{"formula": "ordered Cs1.5Rb0.5Te", "sg": "#115", "case": "at 0.5 gigapascals", "xc": "HSEsol", "calculated energy gap [eV]": 2.5}
{"formula": "Pt3Se4S2", "sg": "#12", "xc": "HSE06+D3(BJ)", "calculated energy gap [eV]": 0.4}
{"formula": "Ga4Al3N7", "sg": "#160", "case": "lattice fixed to that of Sc4Al3N7", "xc": "r²SCAN", "calculated energy gap [eV]": 1.5}
{"formula": "YZnIn2", "sg": "#12", "xc": "r2SCAN+D3(BJ)-ATM", "calculated energy gap [eV]": 0.0}
{"formula": "K3MgCoBiO6", "sg": "C2", "xc": "r²SCAN", "calculated energy gap [eV]": 0.4}
{"formula": "CrNi3S4", "sg": "#215", "xc": "PBEsol", "calculated energy gap [eV]": 0.0}
{"formula": "ordered Mg0.25Hg0.5Zn0.25S", "sg": "#160", "xc": "HSE06", "calculated energy gap [eV]": 1.6}
{"formula": "TaRhRu2", "sg": "I-4m2", "xc": "HSE06", "calculated energy gap [eV]": 0.0}
{"formula": "AuCuIn2Te4", "sg": "#121", "case": "lattice fixed to that of AgCuIn2Te4", "xc": "HSE06", "calculated energy gap [eV]": 0.4}
{"formula": "lanthanum yttriate (LaYO3)", "sg": "#164", "case": "uniaxial [0001] strain of +2%, laterally clamped", "xc": "DD-r2SCANH", "calculated energy gap [eV]": 6.3}
{"formula": "cadmium silicon diphosphide (CdSiP2)", "sg": "#122", "experimental value": "band gap 2.1 eV (single crystal)", "xc": "HSE06", "calculated energy gap [eV]": 2.0}
{"formula": "TeSe2", "sg": "#12", "case": "+2% [001] uniaxial strain", "xc": "optB88-vdW", "calculated energy gap [eV]": 0.2}